BeZnCdS2Se in P21; DFT-PBEsol; effective mass of electrons 0.20 m0
PdCu$_3$ in #63; SG4; DOS near E$_F$ (about ±0.2 eV) 0.342 states/eV per atom
powellite (calcium molybdenum oxide), uniaxially strained by -1.5% along [110]; DFT (r2SCAN); strain energy per atom 1.072 meV atom⁻¹; stress along the uniaxial loading direction (positive for tension) -1.778 GPa
GeSe$_2$O$_6$ in #14, -0.5% equibiaxial strain in (100); DFT-PBEsol (remark: without LO-TO splitting); top zone-centre optical mode 811 cm-1
Be$_4$CdTe$_5$ in #119; DFT-PBEsol; hole effective mass (harmonic mean over directions) 0.313 m0; shear modulus (VRH average) 31.53 GPa; polycrystalline Young's modulus (Hill) 79.61 GPa; stiffness matrix element C11 102.9 GPa; stiffness matrix element C12 21.34 GPa
LaCu5 in F-43m; hybrid DFT (HSE06) (remark: doubtful: it includes the strain energy of another functional's geometry); heat of formation -0.12 eV per atom; vs observed: LaCu5 (P6/mmm): formation enthalpy = -0.131 eV/atom (298 K)
CrWCu$_8$ in #10; r2SCAN+rVV10; heat of formation 0.21 eV per atom
WPt2 in Immm, +3% biaxial strain in the (001) plane, other dimensions held; EAM (force field); lowest zone-center optical phonon frequency (negative if imaginary) 31.97 cm-1
MoVS$_4$ in #187; rMS-RPBEl (remark: doubtful: it includes the strain energy of another functional's geometry); heat of formation -0.77 eV per atom
Na$_3$TaSe$_4$ in #121; sX-LDA; computed band gap 2.63 eV
Rb3ClBr2 in P-3m1; DFT-PBEsol (remark: without LO-TO splitting); top zone-centre optical mode 134 cm-1
spinel nickel orthogermanate, P = 12 GPa; DFT (r2SCAN); net magnetization 0.57 μB/atom